Calculated properties

Compound & Case & Functional & Remark & Distance from a substituted site to the nearest host atom in the film [Å] \\
\hline
AuIn$_{3}$ & thin (100)-oriented layer, t ≈ 10 Å, outermost In atoms replaced with Cu & GGA-PBEsol & doubtful: the cells may differ in a second way, such as a distortion that only some of them made, so their differences needn't come from the stated change & 2.573 \\